First-principles data

monoclinic V8GaC4 (vanadium gallium carbide) in C2/m by r2SCAN meta-GGA -> states at the Fermi level per eV per atom of its element (V 3d) 1.04, states at the Fermi level per eV per atom of its element (Ga 4s) 0.009, states at the Fermi level per eV per atom of its element (Ga 4p) 0.12, states at the Fermi level per eV per atom of its element (C 2p) 0.053
tetragonal intermetallic La2Pd4Ga3Sn in P-4m2 by r2SCAN meta-GGA -> states at the Fermi level per eV per atom of its element (La 5d) 0.84, states at the Fermi level per eV per atom of its element (La 4f) 0.089, states at the Fermi level per eV per atom of its element (Pd 4d) 0.23, states at the Fermi level per eV per atom of its element (Ga 4s) 0.061, states at the Fermi level per eV per atom of its element (Ga 4p) 0.67, states at the Fermi level per eV per atom of its element (Sn 5s) 0.025
monoclinic Bi2La6Sb3Te in C2/m by r2SCAN+rVV10 -> states at the Fermi level per eV per atom of its element (Te 5s) 0.001, states at the Fermi level per eV per atom of its element (Te 5p) 0.038
hexagonal Zr6IrAs2 (zirconium iridium arsenide) in P-62m by r2SCAN meta-GGA -> states at the Fermi level per eV per atom of its element (Zr 4d) 0.95, states at the Fermi level per eV per atom of its element (Ir 5d) 0.33, states at the Fermi level per eV per atom of its element (As 4s) 0.010, states at the Fermi level per eV per atom of its element (As 4p) 0.085
C14 Ni3W2Si by r2SCAN meta-GGA -> states at the Fermi level per eV per atom of its element (W 5d) 0.79, states at the Fermi level per eV per atom of its element (Ni 3d) 0.63, states at the Fermi level per eV per atom of its element (Si 3p) 0.13
tetragonal LaAg2SnGe (lanthanum silver tin germanide) in I4mm by r2SCAN meta-GGA -> states at the Fermi level per eV per atom of its element (La 5d) 0.43, states at the Fermi level per eV per atom of its element (La 4f) 0.080, states at the Fermi level per eV per atom of its element (Ag 4d) 0.044, states at the Fermi level per eV per atom of its element (Sn 5s) 0.020, states at the Fermi level per eV per atom of its element (Sn 5p) 0.28, states at the Fermi level per eV per atom of its element (Ge 4s) 0.018
orthorhombic Ca2Co2GaC (calcium cobalt gallium carbide) in Immm by r2SCAN meta-GGA -> states at the Fermi level per eV per atom of its element (Ca 3d) 0.15, states at the Fermi level per eV per atom of its element (Co 3d) 0.64, states at the Fermi level per eV per atom of its element (Ga 4s) 0.026, states at the Fermi level per eV per atom of its element (Ga 4p) 0.44, states at the Fermi level per eV per atom of its element (C 2p) 0.25
orthorhombic WAlB (tungsten aluminum boride) in Cmcm by r2SCAN meta-GGA -> states at the Fermi level per eV per atom of its element (W 5d) 0.40, states at the Fermi level per eV per atom of its element (Al 3p) 0.080, states at the Fermi level per eV per atom of its element (B 2p) 0.051
monoclinic intermetallic Zr2Pd4Cu3 in C2/m by r2SCAN meta-GGA -> states at the Fermi level per eV per atom of its element (Zr 4d) 0.86, states at the Fermi level per eV per atom of its element (Pd 4d) 0.17, states at the Fermi level per eV per atom of its element (Cu 3d) 0.099
hexagonal YMnGe3 (yttrium manganese germanide) in P63/mmc by r2SCAN meta-GGA -> states at the Fermi level per eV per atom of its element (Y 4d) 0.42, states at the Fermi level per eV per atom of its element (Mn 3d) 0.54, states at the Fermi level per eV per atom of its element (Ge 4s) 0.085, states at the Fermi level per eV per atom of its element (Ge 4p) 0.23
rhombohedral AgTi3S6 (silver titanium sulfide) in R-3 by r2SCAN meta-GGA -> states at the Fermi level per eV per atom of its element (Ag 4d) 0.068, states at the Fermi level per eV per atom of its element (Ti 3d) 1.07, states at the Fermi level per eV per atom of its element (S 3p) 0.11
orthorhombic Mn3PdP2 (manganese palladium phosphide) in Pmc21 by r2SCAN meta-GGA -> states at the Fermi level per eV per atom of its element (Mn 3d) 0.11, states at the Fermi level per eV per atom of its element (Pd 4d) 0.059, states at the Fermi level per eV per atom of its element (P 3p) 0.060
tetragonal intermetallic FeRu2Rh9 in P4/mmm by r2SCAN meta-GGA -> states at the Fermi level per eV per atom of its element (Fe 3d) 0.62, states at the Fermi level per eV per atom of its element (Ru 4d) 1.45, states at the Fermi level per eV per atom of its element (Rh 4d) 0.83
Sc5Ru4Ge in P4/mmm by r2SCAN meta-GGA -> states at the Fermi level per eV per atom of its element (Sc 3d) 0.41, states at the Fermi level per eV per atom of its element (Ru 4d) 0.39, states at the Fermi level per eV per atom of its element (Ge 4s) 0.028, states at the Fermi level per eV per atom of its element (Ge 4p) 0.34
tetragonal intermetallic Y5Ir4Ag in P4/mmm by r2SCAN meta-GGA -> states at the Fermi level per eV per atom of its element (Y 4d) 0.29, states at the Fermi level per eV per atom of its element (Ir 5d) 0.21, states at the Fermi level per eV per atom of its element (Ag 4d) 0.041
La6AlSi2 in Immm by r2SCAN meta-GGA -> states at the Fermi level per eV per atom of its element (La 5d) 0.93, states at the Fermi level per eV per atom of its element (La 4f) 0.078, states at the Fermi level per eV per atom of its element (Al 3p) 0.24, states at the Fermi level per eV per atom of its element (Si 3p) 0.15
tetragonal Pd7Ge2Sb in I4/mmm by r2SCAN meta-GGA -> states at the Fermi level per eV per atom of its element (Pd 4d) 0.23, states at the Fermi level per eV per atom of its element (Ge 4s) 0.061, states at the Fermi level per eV per atom of its element (Ge 4p) 0.35, states at the Fermi level per eV per atom of its element (Sb 5s) 0.081, states at the Fermi level per eV per atom of its element (Sb 5p) 0.65
tetragonal La2NiRh3Si4 (lanthanum nickel rhodium silicide) in P-4m2 by r2SCAN meta-GGA -> states at the Fermi level per eV per atom of its element (La 5d) 0.75, states at the Fermi level per eV per atom of its element (La 4f) 0.088, states at the Fermi level per eV per atom of its element (Ni 3d) 0.79, states at the Fermi level per eV per atom of its element (Rh 4d) 0.57, states at the Fermi level per eV per atom of its element (Si 3p) 0.46
tetragonal YPd2GaSi (yttrium palladium gallium silicide) in P4/nmm by r2SCAN meta-GGA -> states at the Fermi level per eV per atom of its element (Y 4d) 0.79, states at the Fermi level per eV per atom of its element (Pd 4d) 0.28, states at the Fermi level per eV per atom of its element (Ga 4s) 0.032, states at the Fermi level per eV per atom of its element (Ga 4p) 0.46, states at the Fermi level per eV per atom of its element (Si 3p) 0.51
tetragonal Ti3PdO (titanium palladium oxide) in I4/mcm by r2SCAN meta-GGA -> states at the Fermi level per eV per atom of its element (Ti 3d) 0.93, states at the Fermi level per eV per atom of its element (Pd 4d) 0.28, states at the Fermi level per eV per atom of its element (O 2p) 0.033
tetragonal intermetallic CaNi4Ga4 in P42/nmc by r2SCAN meta-GGA -> states at the Fermi level per eV per atom of its element (Ca 3d) 0.35, states at the Fermi level per eV per atom of its element (Ni 3d) 0.74, states at the Fermi level per eV per atom of its element (Ga 4s) 0.074, states at the Fermi level per eV per atom of its element (Ga 4p) 0.38
ZrNiSi in Pnma by r2SCAN meta-GGA -> states at the Fermi level per eV per atom of its element (Zr 4d) 0.22, states at the Fermi level per eV per atom of its element (Ni 3d) 0.18, states at the Fermi level per eV per atom of its element (Si 3p) 0.057
cubic intermetallic ScNiCuSn in F-43m by r2SCAN meta-GGA -> states at the Fermi level per eV per atom of its element (Sc 3d) 0.58, states at the Fermi level per eV per atom of its element (Ni 3d) 0.42, states at the Fermi level per eV per atom of its element (Cu 3d) 0.091, states at the Fermi level per eV per atom of its element (Sn 5s) 0.015, states at the Fermi level per eV per atom of its element (Sn 5p) 0.21
Sr2PdZn2 in C2/m by r2SCAN meta-GGA -> states at the Fermi level per eV per atom of its element (Sr 4d) 0.74, states at the Fermi level per eV per atom of its element (Pd 4d) 0.13, states at the Fermi level per eV per atom of its element (Zn 3d) 0.006
tetragonal ordered Hf0.75Ti0.25Fe in P4/mmm by r2SCAN meta-GGA -> states at the Fermi level per eV per atom of its element (Hf 5d) 0.14, states at the Fermi level per eV per atom of its element (Ti 3d) 0.22, states at the Fermi level per eV per atom of its element (Fe 3d) 0.19
orthorhombic Al3Ir2NiZrHf2 in Amm2 by r2SCAN meta-GGA -> states at the Fermi level per eV per atom of its element (Hf 5d) 0.43, states at the Fermi level per eV per atom of its element (Zr 4d) 0.50, states at the Fermi level per eV per atom of its element (Ni 3d) 0.30, states at the Fermi level per eV per atom of its element (Ir 5d) 0.40, states at the Fermi level per eV per atom of its element (Al 3p) 0.30
tetragonal intermetallic LaPd6In in P4/mmm by r2SCAN meta-GGA -> states at the Fermi level per eV per atom of its element (La 5d) 0.29, states at the Fermi level per eV per atom of its element (La 4f) 0.022, states at the Fermi level per eV per atom of its element (Pd 4d) 0.31, states at the Fermi level per eV per atom of its element (In 5s) 0.11, states at the Fermi level per eV per atom of its element (In 5p) 0.097
tetragonal intermetallic EuYbHg2Bi4 in I4mm by r2SCAN+rVV10 -> states at the Fermi level per eV per atom of its element (Eu 5d) 0.26, states at the Fermi level per eV per atom of its element (Eu 4f) 0.39, states at the Fermi level per eV per atom of its element (Yb 5d) 0.26, states at the Fermi level per eV per atom of its element (Yb 4f) 0.52, states at the Fermi level per eV per atom of its element (Hg 5d) 0.015, states at the Fermi level per eV per atom of its element (Bi 6s) 0.025
tetragonal intermetallic CaPdAuGa2 in P4/nmm by r2SCAN meta-GGA -> states at the Fermi level per eV per atom of its element (Ca 3d) 0.37, states at the Fermi level per eV per atom of its element (Pd 4d) 0.27, states at the Fermi level per eV per atom of its element (Au 5d) 0.093, states at the Fermi level per eV per atom of its element (Ga 4s) 0.041, states at the Fermi level per eV per atom of its element (Ga 4p) 0.48
CaScHfIr2 in I-4m2 by r2SCAN meta-GGA -> states at the Fermi level per eV per atom of its element (Ca 3d) 0.21, states at the Fermi level per eV per atom of its element (Sc 3d) 0.40, states at the Fermi level per eV per atom of its element (Hf 5d) 0.57, states at the Fermi level per eV per atom of its element (Ir 5d) 0.20
hexagonal Sc3RuGa3Ge2 (scandium ruthenium gallium germanide) in P-62m by r2SCAN meta-GGA -> states at the Fermi level per eV per atom of its element (Sc 3d) 0.44, states at the Fermi level per eV per atom of its element (Ru 4d) 0.21, states at the Fermi level per eV per atom of its element (Ga 4s) 0.018, states at the Fermi level per eV per atom of its element (Ga 4p) 0.10, states at the Fermi level per eV per atom of its element (Ge 4s) 0.005, states at the Fermi level per eV per atom of its element (Ge 4p) 0.089
FePd6Bi in Fm-3m by r2SCAN meta-GGA -> states at the Fermi level per eV per atom of its element (Fe 3d) 0.35, states at the Fermi level per eV per atom of its element (Pd 4d) 0.10, states at the Fermi level per eV per atom of its element (Bi 6s) 0.022, states at the Fermi level per eV per atom of its element (Bi 6p) 0.18